First-principles data

tetragonal Ni4 Ti3 (#139) / r2SCAN meta-GGA / formation energy -0.33 eV per atom
monoclinic Cs2 Te5 (#12) / DFT-LDA / formation energy -0.57 eV per atom
orthorhombic Al1 Mg5 Pt6 (#71) / r²SCAN+rVV10 / formation energy -0.93 eV per atom
tetragonal P1 Rh4 Zn3 (#139) / HSE06 hybrid DFT (remark: doubtful: it includes the strain energy of another functional's geometry) / formation energy -0.67 eV per atom
LaPdPb (P-6m2) / AM05 / formation energy -0.70 eV per atom
monoclinic Al1 Cu2 Ni3 (#12) / HSE06 hybrid DFT (remark: doubtful: it includes the strain energy of another functional's geometry) / formation energy -0.21 eV per atom
Sr2HfSbO6 (P21/c) / BLYP (remark: doubtful: it includes the strain energy of another functional's geometry) / formation energy -2.68 eV per atom
Pb3Hg2SSe4 (R3m) / DFT (PBEsol) / formation energy -0.34 eV per atom
tetragonal Al2 Mn1 Ta1 (#123) / r2SCAN meta-GGA (remark: doubtful: it relaxed to a cell whose proportions differ from the given one's by over 8%) / formation energy -0.30 eV per atom
ScFeC2 (Amm2) / WC (remark: doubtful: it includes the strain energy of another functional's geometry) / formation energy -0.35 eV per atom
monoclinic Cd1 Pb1 Rb4 Sn1 Zn1 (#8) / DFT (PBEsol) / formation energy -0.14 eV per atom
tetragonal C1 Cu3 S4 (#121) / r2SCAN meta-GGA / formation energy -0.07 eV per atom
hexagonal As1 La1 Pd1 (#187) / HSE06 hybrid DFT / formation energy -1.50 eV per atom
cubic Au1 Ge1 Rh2 (#225) / HSE06 hybrid DFT / formation energy -0.24 eV per atom
hexagonal Al3 Co1 Cu2 Sc3 (#189) / DFT (PBEsol) / formation energy -0.49 eV per atom
tetragonal Be1 Pb1 S1 Te1 (#119) / r²SCAN+rVV10 (remark: doubtful: it includes the strain energy of another functional's geometry) / formation energy -0.21 eV per atom
trigonal La1 Li2 Na1 P2 (#164) / BLYP (remark: doubtful: it includes the strain energy of another functional's geometry) / formation energy -1.03 eV per atom
trigonal Sn2 Sr1 Te3 (#164) / OFR2 / formation energy -0.76 eV per atom
tetragonal Al5 Ni4 Pt1 (#123) / MS-PBEl (remark: doubtful: it includes the strain energy of another functional's geometry) / formation energy -0.76 eV per atom
monoclinic ordered ZnSnAs1.5P0.5 (#5) / vdW-DF-cx / formation energy -0.12 eV per atom
tetragonal Ca1 Co2 Pb2 (#139) / MS0 / formation energy 0.11 eV per atom
palmierite-type Sr3V2O8 / DFT-LDA (remark: doubtful: it includes the strain energy of another functional's geometry) / formation energy -3.28 eV per atom
tetragonal Au1 Co1 Ga2 La1 (#129) / r²SCAN+rVV10 / formation energy -0.49 eV per atom
monoclinic Cd5 Pb3 S7 Te1 (#8) / DFT (PBEsol) / formation energy -0.46 eV per atom